Calculated properties

Crystal  Symmetry  Case  Method  Closest phosphorus–germanium distance, charge state 0 [Å]  Distance of the P atom from the lattice site, charge 0 [Å]  Closest phosphorus–germanium distance, charge state -1 [Å]  Distance of the P atom from the lattice site, charge -1 [Å]
triclinic ordered GeSe<sub>0.75</sub>S<sub>0.25</sub>  P-1, #2  phosphorus-on-sulfur substitution (P<sub>S</sub>), atomically ordered alloy  DD-RSH-CAM  2.45  0.19  2.44  0.16